When one Ga-for-Si substitution 5.1 Å deep in PtSi(011) with Si termination (c > a > b cell setting) is calculated with rev-vdW-DF2 (remark: this method missed its lab check on pure metals), the substitution energy of Ga for Si (Ga referenced to gas-phase GaH₃ minus 3/2 H₂, Si to solid Si) is -1.71 eV.

When substitutional Zn at the Al site 2.1 Å below the Al/Co-terminated CoAl(110) surface is calculated with BEEF-vdW on rescaled rev-vdW-DF2 geometries (remark: the same calculation in rev-vdW-DF2 missed its lab check on pure metals; run without spin, though it may be magnetic), the formation energy of substitutional Zn on the Al site (referenced to the elemental solids) is 1.31 eV and the segregation energy relative to the equivalent site 4.1 Å below the surface (negative if this site is favored) is 0.07 eV.

When the Ag_Ni defect 0.2 Å beneath the Al/Ni-terminated (110) surface of NiAl is calculated with rev-vdW-DF2 (remark: this method missed its lab check on pure metals), the energy to replace one nickel atom with silver, using solid silver and ferromagnetic solid nickel as reservoirs is 0.49 eV and the segregation energy relative to the equivalent site 4.2 Å below the surface (negative if this site is favored) is -1.21 eV.

When substitutional Pt at the Ni site 0.3 Å below the Ni/Si-terminated NiSi(111) surface (c > a > b cell setting) is calculated with BEEF-vdW on rescaled rev-vdW-DF2 geometries (remark: the same calculation in rev-vdW-DF2 missed its lab check on pure metals), the energy to replace one nickel atom with platinum, using solid platinum and ferromagnetic solid nickel as reservoirs is -0.65 eV and the segregation energy relative to the equivalent site 4.0 Å below the surface (negative if this site is favored) is -0.52 eV.

We ran rev-vdW-DF2 on Si in place of one N atom 2.4 Å below the N-terminated ε-TaN(10-11) surface (remark: this method missed its lab check on pure metals) and found that its substitution energy (Si taken from solid Si, N returned to gaseous NH3 minus 3/2 H2) is 5.24 eV and its segregation energy relative to the equivalent site 4.8 Å below the surface (negative if this site is favored) is -0.51 eV.

We ran BEEF-vdW on rescaled rev-vdW-DF2 geometries on one Ni-for-Si substitution 2.7 Å deep in IrSi(011) with Si termination (c > a > b cell setting) (remark: the same calculation in rev-vdW-DF2 missed its lab check on pure metals) and found that its energy of substituting an atom from ferromagnetic solid nickel for silicon, with the removed atom going to solid silicon is 2.72 eV and its segregation energy relative to the equivalent site 4.5 Å below the surface (negative if this site is favored) is 0.09 eV.

When Ir(111) with one Ir atom 2.2 Å below the surface replaced by Pd is calculated with BEEF-vdW on rescaled rev-vdW-DF2 geometries (remark: the same calculation in rev-vdW-DF2 missed its lab check on pure metals), the formation energy of substitutional Pd on the Ir site (referenced to the elemental solids) is 0.45 eV and the segregation energy relative to the equivalent site 4.4 Å below the surface (negative if this site is favored) is -0.03 eV.

We ran BEEF-vdW on rescaled rev-vdW-DF2 geometries on one boron atom incorporated on the silicon sublattice in the outermost plane of the silicon-terminated (10-12) face of TaSi₂ (remark: the same calculation in rev-vdW-DF2 missed its lab check on pure metals) and found that its substitution energy of B for Si (B referenced to gas-phase BH₃ minus 3/2 H₂, Si to solid Si) is 0.37 eV and its segregation energy relative to the equivalent site 4.2 Å below the surface (negative if this site is favored) is -0.25 eV.

When substitutional P on one Si site 4.4 Å below the Si-terminated (112) surface of tetragonal MoSi₂ is calculated with rev-vdW-DF2 (remark: this method missed its lab check on pure metals), the substitution energy of P for Si (P referenced to gas-phase PH₃ minus 3/2 H₂, Si to solid Si) is -0.31 eV.

When Mo(110) with one Mo atom 4.4 Å below the surface replaced by Sb is calculated with r2SCAN+rVV10 on rescaled rev-vdW-DF2 geometries (remark: the same calculation in rev-vdW-DF2 missed its lab check on pure metals), the substitution energy of Sb for Mo (Sb referenced to gas-phase SbH₃ minus 3/2 H₂, Mo to solid Mo) is -0.69 eV.

When Pt in place of one Si atom 1.4 Å below the Si-terminated MnP-type RhSi(011) surface (axes b < a < c, Pt relaxes off the site) is calculated with BEEF-vdW on rescaled rev-vdW-DF2 geometries (remark: the same calculation in rev-vdW-DF2 missed its lab check on pure metals), the formation energy of substitutional Pt on the Si site (referenced to the elemental solids) is 2.19 eV and the segregation energy relative to the equivalent site 4.2 Å below the surface (negative if this site is favored) is -0.71 eV.

When Cl in place of one Sc atom 0.2 Å below the Al/Sc-terminated Al3Sc(111) surface (Cl relaxes off the site) is calculated with BEEF-vdW on rescaled rev-vdW-DF2 geometries (remark: the same calculation in rev-vdW-DF2 missed its lab check on pure metals), the Cl_Sc defect formation energy with chemical potentials fixed by gas-phase HCl minus ½ H₂ for Cl and the elemental solid for Sc is 0.82 eV and the segregation energy relative to the equivalent site 4.9 Å below the surface (negative if this site is favored) is -3.62 eV.

When W in place of one Al atom 4.0 Å below the Al-terminated Al3Ta(110) surface is calculated with r2SCAN+rVV10 on rescaled rev-vdW-DF2 geometries (remark: the same calculation in rev-vdW-DF2 missed its lab check on pure metals), the formation energy of substitutional W on the Al site (referenced to the elemental solids) is 1.79 eV.

We ran BEEF-vdW on rescaled rev-vdW-DF2 geometries on Cl substituting for one Si atom at a depth of 0.5 Å in Si/Ti-terminated C54-TiSi₂(131) (cell edges a₀ < b₀ < c₀, Cl sits off the site in the optimized structure) (remark: the same calculation in rev-vdW-DF2 missed its lab check on pure metals; metastable, as the impurity lies lower away from the site) and found that its Cl_Si defect formation energy with chemical potentials fixed by gas-phase HCl minus ½ H₂ for Cl and the elemental solid for Si is 0.38 eV and its segregation energy relative to the equivalent site 4.6 Å below the surface (negative if this site is favored) is -1.62 eV.

We ran RPBE on rescaled rev-vdW-DF2 geometries on Ru(10-10) with one Ru atom 4.6 Å below the surface replaced by B (remark: the same calculation in rev-vdW-DF2 missed its lab check on pure metals) and found that its substitution energy of B for Ru (B referenced to gas-phase BH₃ minus 3/2 H₂, Ru to solid Ru) is 1.09 eV.

When the Ga_Si defect 0.6 Å beneath the Co/Si-terminated (100) surface of CoSi is calculated with r2SCAN+rVV10 on rescaled rev-vdW-DF2 geometries (remark: the same calculation in rev-vdW-DF2 missed its lab check on pure metals; the slab may have a lower magnetic state; the clean slab may be magnetic), the substitution energy of Ga for Si (Ga referenced to gas-phase GaH₃ minus 3/2 H₂, Si to solid Si) is -1.01 eV.

When one Ge-for-Si substitution 0.4 Å deep in ZrSi₂(021) with Si termination (axes c < a < b) is calculated with r2SCAN+rVV10 on rescaled rev-vdW-DF2 geometries (remark: the same calculation in rev-vdW-DF2 missed its lab check on pure metals), the formation energy of substitutional Ge on the Si site (referenced to the elemental solids) is -0.32 eV and the segregation energy relative to the equivalent site 5.3 Å below the surface (negative if this site is favored) is -0.36 eV.

When Zn in place of one Ti atom 4.2 Å below the Al-terminated γ-TiAl(110) surface (indices of the four-atom cell) is calculated with r2SCAN+rVV10 on rescaled rev-vdW-DF2 geometries (remark: the same calculation in rev-vdW-DF2 missed its lab check on pure metals; the slab may have a lower magnetic state), the formation energy of substitutional Zn on the Ti site (referenced to the elemental solids) is 0.42 eV.

We ran r2SCAN+rVV10 on rescaled rev-vdW-DF2 geometries on Rh(110) with one Rh atom 5.2 Å below the surface replaced by W (remark: the same calculation in rev-vdW-DF2 missed its lab check on pure metals) and found that its formation energy of substitutional W on the Rh site (referenced to the elemental solids) is -1.08 eV.

When the B_Ru defect 4.2 Å beneath the Al/Ru-terminated (110) surface of RuAl (B moves off-site on relaxation) is calculated with r2SCAN+rVV10 on rescaled rev-vdW-DF2 geometries (remark: the same calculation in rev-vdW-DF2 missed its lab check on pure metals; the slab may have a lower magnetic state), the substitution energy of B for Ru (B referenced to gas-phase BH₃ minus 3/2 H₂, Ru to solid Ru) is 1.33 eV.

When Cu in place of one W atom 4.4 Å below the W(110) surface is calculated with BEEF-vdW on rescaled rev-vdW-DF2 geometries (remark: the same calculation in rev-vdW-DF2 missed its lab check on pure metals), the formation energy of substitutional Cu on the W site (referenced to the elemental solids) is 1.51 eV.

When a single substitutional Ge impurity in the surface plane of Pd(111) is calculated with RPBE on rescaled rev-vdW-DF2 geometries (remark: the same calculation in rev-vdW-DF2 missed its lab check on pure metals), the formation energy of substitutional Ge on the Pd site (referenced to the elemental solids) is -1.91 eV and the segregation energy relative to the equivalent site 4.5 Å below the surface (negative if this site is favored) is -0.29 eV.

We ran r2SCAN+rVV10 on rescaled rev-vdW-DF2 geometries on one In-for-Al substitution 4.0 Å deep in Al₃Ti(110) with Al termination (remark: the same calculation in rev-vdW-DF2 missed its lab check on pure metals; not fully relaxed) and found that its substitution energy of In for Al (In referenced to gas-phase InH₃ minus 3/2 H₂, Al to solid Al) is -1.19 eV.

When one fluorine atom incorporated in delta-phase Ni₂Si at the silicon lattice site 3.1 Å below the (100) surface terminated by nickel (c > a > b cell setting) is calculated with r2SCAN+rVV10 on rescaled rev-vdW-DF2 geometries (remark: the same calculation in rev-vdW-DF2 missed its lab check on pure metals; the clean slab may be magnetic), the F_Si defect formation energy with chemical potentials fixed by gas-phase HF minus ½ H₂ for F and the elemental solid for Si is 4.25 eV.

We ran RPBE on rescaled rev-vdW-DF2 geometries on substitutional Ta at the Ru site 0.2 Å below the Ru/Si-terminated (110) surface of CsCl-type RuSi (remark: the same calculation in rev-vdW-DF2 missed its lab check on pure metals) and found that its formation energy of substitutional Ta on the Ru site (referenced to the elemental solids) is 0.95 eV and its segregation energy relative to the equivalent site 4.2 Å below the surface (negative if this site is favored) is -0.98 eV.

We ran PBEsol on r2SCAN geometries on Cu at an Ni site in a-Zr₆₁Ni₃₉ (arithmetic mean over sites) (remark: not checked against measurements; a learned potential made the glass; only 2 sites gave a value) and found that its substitutional energy with respect to bulk copper and bulk nickel is 0.50 eV.

When Cu(111) with one Cu atom 4.1 Å below the surface replaced by Zn is calculated with rev-vdW-DF2 (remark: this method missed its lab check on pure metals), the formation energy of substitutional Zn on the Cu site (referenced to the elemental solids) is -0.21 eV.

When Cu at an W site in a-W₃₆Si₁₄N₅₀ (arithmetic mean over sites) is calculated with r²SCAN (remark: not checked against measurements; a learned potential made the glass; the glass settled further at some sites), the substitutional energy with respect to bulk copper and bulk tungsten is 0.22 eV.

When Si-terminated Mo₃Si(110) with one Mo atom 0.6 Å below the surface replaced by S (S moves off-site on relaxation) is calculated with r2SCAN+rVV10 on rescaled rev-vdW-DF2 geometries (remark: the same calculation in rev-vdW-DF2 missed its lab check on pure metals; metastable, as the impurity lies lower away from the site), the E_sub (S from H₂S(g) − H₂(g), Mo to Mo(s)) is 1.15 eV and the segregation energy relative to the equivalent site 4.1 Å below the surface (negative if this site is favored) is -0.80 eV.

When one Br-for-Si substitution 6.1 Å deep in CoSi₂(111) with Si termination is calculated with RPBE on rescaled rev-vdW-DF2 geometries (remark: the same calculation in rev-vdW-DF2 missed its lab check on pure metals; the thin clean slab is slightly more stable with its upper planes slid), the Br_Si defect formation energy with chemical potentials fixed by gas-phase HBr minus ½ H₂ for Br and the elemental solid for Si is 3.71 eV.